{"compound": "ordered Hf₀.₂₅Ti₁.₇₅N", "space_group": "Amm2", "method": "r²SCAN", "cell parameter a [Å]": 6.109, "lattice parameter b [Å]": 6.986, "cell parameter along the c axis [Å]": 7.129}
{"compound": "ordered Ge₁.₅Si₁.₅C", "space_group": "Pmm2", "system": "B_Ge (site 5 of 6), 8.33% B substitution", "method": "GGA-PBEsol", "remark": "doubtful: the average over energy may be far from the value at the Fermi level itself, and can even change the other way", "DOS near E_F (about ±0.4 eV) [states/eV per atom]": 0.138}
{"compound": "Al1 B1 N1 P1", "space_group": "P6̄m2", "system": "C_N, site fraction 1/12", "method": "r2SCAN+rVV10", "calculated largest energy gap near the Fermi level [eV]": 0.630, "calculated energy of the lowest unoccupied state relative to the highest occupied state [eV]": 0.630}
{"compound": "Co1 Hf1 Ni1 Si2", "space_group": "I4̄m2", "method": "GGA-PBEsol", "DOS near E_F (about ±0.4 eV) [states/eV per atom]": 0.642, "spin polarisation in the vicinity of the Fermi level [%]": 0.67, "maximum site-projected spin moment [Bohr magnetons]": 0.288}